First-principles data

* monoclinic La₆Rh₃Pd in No. 11: r2SCAN meta-GGA ΔEf -0.68 eV atom⁻¹
* monoclinic Na₃WF₈ in No. 15: r²SCAN+U ΔEf -2.99 eV atom⁻¹
* Ag2SnTeO6 in C2/m: r2SCAN meta-GGA ΔEf -0.96 eV atom⁻¹
* Cs2PaI6 in Fm-3m: r²SCAN+rVV10 ΔEf -1.51 eV atom⁻¹